Calculated properties

Crystal  Symmetry  Case  Theory  Result
AlBe₆Cd₈LiTe₁₆  P-4, #81  point defect Sb_Te  the study of a defect (r²SCAN+rVV10, against HSE06's band edges, with one trapped carrier's self-interaction removed)  defect's formation energy in mid-gap, under the growth that favours it 0.62 eV
RuSc₂Te₂  I-42d, #122  (100) facet  DFT-r2SCAN  ionization energy 3.9 eV
V₂O₇Se  P2₁2₁2₁, #19  -  DFT-r2SCAN  volume 16 Å³/atom
CaPb2S3  Immm  -  HSE06 with spin-orbit coupling  calculated band gap 1.3 eV
Zr₁₀Cu₄Lu₅N₂₀  Cm, #8  -  DFT-r2SCAN  calculated band gap 0.0 eV
LiBN  Immm, #71  (101) facet  r²SCAN+rVV10  surface energy 0.7 J/m2
orthorhombic perovskite GaLaO₃  -  -  r²SCAN+U  net magnetic moment 0.0 μB/atom
GaInCuAgS₄  I-4, #82  -  DFT-HSE06  calculated band gap 1.6 eV